With r2SCAN + dilute-defect thermodynamics, we obtain for Si2W (I4/mmm) (0.2 at.% excess W) (remark: this method missed its lab check on diffusion in compounds; may not be converged with the cell's size) an effective activation energy at 300 °C of diffusion by the Si vacancy, formation plus migration (in the basal plane) of 1.33 eV, an effective activation energy at 300 °C of diffusion by the W vacancy, formation plus migration (in the basal plane) of 11.04 eV and an effective activation energy at 300 °C of diffusion by the Si interstitial, formation plus migration (in the basal plane) of 7.70 eV.